Ta solute at the fcc Ir Σ5 (001) twist grain boundary, area per solute atom of 0.74 nm²
functional: DFT-r2SCAN
remark: only its sign was checked against measurements
Rice-Wang ΔW_sep per solute, most favorable free-surface site on either side of the fracture (< 0 embrittling): -0.14 eV
work of separation with solute minus that without, per area (solute at the most stable site of either fracture surface): -0.03 J m-2

the reaction Zn(C2H5)* + H* → Zn* + C2H6* on Pt(111)
functional: RPBE//rev-vdW-DF2
reaction barrier referenced to the separately adsorbed reactants: 1.05 eV

α-cristobalite SiO₂(101) with a single-silanol density of 4.9 nm⁻², band of the antisymmetric C-H stretch of CH3 bonded to Si (6 modes per cell) at the reacting site before the step O-SiMe3* + BCl3 → O-BCl2* + SiMe3Cl (earlier: SiMe3(NMe2) binds at O-H and loses NMe2 as HNMe2), lateral cell size 1.6 nm²
functional: rev-vdW-DF2
remark: not checked against measurements
infrared intensity per cell for polarization perpendicular to the surface: 14 km/mol

rearranged form of amorphous Al2O3 with F, one impact of a neutral 35 eV Ar atom, incident along the normal, aimed at a point 0.1 Å from the highest atom, which is F, on a line that passes 0.07 Å from F 1.3 Å above the top and 0.98 Å from Al at the top, slab at 0 K, depths below the host's highest atom, negative above it
functional: r²SCAN molecular dynamics
remark: one trajectory, not a mean; a learned potential made the glass
nearest-neighbor distance of the projectile at t = 1 fs: 3.22 angstrom
nearest-neighbor distance of the projectile at t = 6 fs: 2.57 angstrom
nearest-neighbor distance of the projectile at t = 11 fs: 1.94 angstrom
nearest-neighbor distance of the projectile at t = 17.2 fs: 1.44 angstrom
nearest-neighbor distance of the projectile at t = 18.3 fs: 1.43 angstrom
nearest-neighbor distance of the projectile at t = 30.9 fs: 2.50 angstrom

Si in No. 227, cleavage through a sheet of Sb on Si sites in the (100) plane, Sb coverage 1.69 atoms nm⁻² or 1 per 4 primitive 1×1 cells, no net cell charge, cleavage through a 1.36 Å interlayer gap
functional: DFT-r2SCAN
remark: on a k-mesh that may miss the band edges
calculated Eg with the two halves rigidly pulled apart by 2.2 Å: 0.00 eV

bare W(110), band of the in-plane vibration of H bonded to three W (mixed with the up-and-down vibration of H bonded to three W; the higher in wavenumber of 2 such; one mode per cell) at the reacting site after the step aniline → NHPh* + H* (aniline dissociates at a bond to H), 1.1 nm² cell
functional: DFT-PBEsol
remark: such values missed their lab check in r2SCAN+rVV10; the product may have lower forms
harmonic normal-mode frequency: 880 cm⁻¹

gaseous AlMe(PH3), name: methyl(phosphine)aluminium
functional: binary-encounter-Bethe (BEB) theory on G0W0 levels//ωB97X-D3(BJ)
remark: not checked against measurements
⟨σ_ion v⟩ for Maxwellian electrons at kT_e = 2 eV: 1.4e-15 m³/s
⟨σ_ion v⟩ for Maxwellian electrons at kT_e = 3 eV: 6.9e-15 m³/s
⟨σ_ion v⟩ for Maxwellian electrons at kT_e = 5 eV: 3.1e-14 m³/s
⟨σ_ion v⟩ for Maxwellian electrons at kT_e = 10 eV: 1.2e-13 m³/s

Ge_Al in the Mo(110)/a-Al₂O₃/Mo(110) stack with 6.2 excess O per nm², 2.4 Å from the outermost electrode plane at interface 1, site bonded to 5 O, 8.9×10¹³ cm⁻²
functional: DFT-PBEsol
remark: one site in one model; includes a wider rearrangement of the stack; only its sign was checked against measurements
electron Schottky barrier shift (positive if the effective work function rises): -0.08 eV